First-principles data

Formula & Space group & System & Method & Remark & Surface energy per unit area [J m⁻²] \\
\hline
Mg$_2$HgZn$_2$Se$_5$ & I$\bar{4}$m2 & (100) facet, 4.1 Å thick film & HSE06 & - & 0.3 \\
La$_2$AsTe & P4/mmm & (110) facet, 15.6 Å thick film & vdW-DF2 & doubtful: it includes the strain energy of another functional's geometry & 0.5 \\
Sc5Ga2N7 & C2/m & (100) surface, 9.8 Å film & r2SCAN & doubtful: the cell, or its vacuum, may be too small for this result & 1.6 \\
Sr3RuC4 & C2/m & (010) surface, 5.6 Å film & PBEsol & - & 1.2 \\
CuSnSbSe$_3$ & P2$_1$/m & (010) facet, 8.0 Å thick film & HSE12s & doubtful: it includes the strain energy of another functional's geometry & 0.2 \\
LaZrSi & P4/nmm & (100) facet, 6.4 Å thick film & PBEsol & - & 1.4 \\
Li$_2$BaSiTe$_4$ & I$\bar{4}$2m & (100) facet, 3.7 Å thick film & HSEsol & doubtful: it includes the strain energy of another functional's geometry & 0.3 \\
IrRhZn$_4$Si$_2$ & P$\bar{6}$m2 & (11$\bar{2}$0) facet, 4.0 Å thick film & LDA & doubtful: it includes the strain energy of another functional's geometry & 2.0 \\
SnS & I4/m & (100) facet, 5.5 Å thick film & r2SCAN+rVV10 & - & 0.2 \\
Sc7Ge2Te2 & Imm2 & (010) surface, 13.7 Å film & PET-OMat-S (machine-learned potential) & - & 1.3 \\
RbHgF2Br & P21/m & (010) surface, 7.3 Å film & PBEsol & - & 0.1 \\
Mg3MoN4 & C2/m & (100) surface, 9.0 Å film & PBEsol & - & 0.7 \\
Sr$_2$MgAg & P4/mmm & (110) facet, 5.5 Å thick film & PBEsol & - & 0.5 \\
BaPtZnIn & R3m & (11$\bar{2}$0) facet, 9.0 Å thick film & vdW-DF3-opt2 & doubtful: it includes the strain energy of another functional's geometry & 0.8 \\
Fe$_8$Al$_2$Si & C2/m & (100) facet, 10.0 Å thick film & PET-OMat-S (machine-learned potential) & - & 2.3 \\
Zr$_3$Ti$_3$Ge$_2$Si & P$\bar{6}$2m & (10$\bar{1}$0) facet, 6.1 Å thick film & HSE06 & doubtful: it includes the strain energy of another functional's geometry & 2.4 \\
Hf$_6$In$_2$S & Fm$\bar{3}$m & (111) facet, 5.3 Å thick film & PET-OMAD-S+D3(BJ) (machine-learned potential) & - & 2.3 \\
Cd$_3$ZnS$_3$Te & Cm & (010) facet, 8.3 Å thick film & PBEsol & - & 0.2 \\
NbMo$_6$ & R$\bar{3}$m & (0001) facet, 12.7 Å thick film & PBEsol & - & 3.6 \\
HfZr$_2$SiC$_4$ & P3m1 & (11$\bar{2}$0) facet, 5.2 Å thick film & PET-OMat-S (machine-learned potential) & - & 1.3 \\
AlNbO4 & P2/c & (001) surface, 4.9 Å film & LDA & doubtful: it includes the strain energy of another functional's geometry & 1.5 \\
Hf3Zr3GaBi2 & P-62m & (10-10) surface, 19.7 Å film & r2SCAN-L & doubtful: it includes the strain energy of another functional's geometry & 1.4 \\
Cs$_2$NiH$_4$ & I4/mmm & (100) facet, 9.1 Å thick film & PBEsol & - & 0.2 \\
La$_4$GaSb & C2/c & (100) facet, 4.1 Å thick film & BLYP & - & 0.8 \\
Pb$_3$CdS$_2$Se$_2$ & R$\bar{3}$m & (11$\bar{2}$0) facet, 6.2 Å thick film & SCAN+rVV10 & doubtful: it includes the strain energy of another functional's geometry & 0.6 \\
ScAgTe$_2$ & P$\bar{4}$2$_1$m & (001) facet, 13.7 Å thick film & r2SCAN+D3(BJ) & - & 0.5 \\
Fe$_3$Al$_4$ & I4/mmm & (100) facet, 7.4 Å thick film & HISS & doubtful: it includes the strain energy of another functional's geometry & 1.6 \\
Pt3Ni & Pmmm & (110) surface, 8.8 Å film & WC & doubtful: it includes the strain energy of another functional's geometry & 1.8 \\
GdZnSn2 & P4/nmm & (101) surface, 11.9 Å film & PBEsol & - & 1.0 \\
CoSn$_4$ & P4/nbm & (100) facet, 12.4 Å thick film & SOGGA & doubtful: it includes the strain energy of another functional's geometry & 1.1 \\
Sb5Se8 & F-43m & (001) surface, 11.7 Å film & PBEsol & - & 0.1 \\
HgAs$_2$ & P$\bar{3}$m1 & (10$\bar{1}$1) facet, 11.1 Å thick film & PBEsol & - & 0.5 \\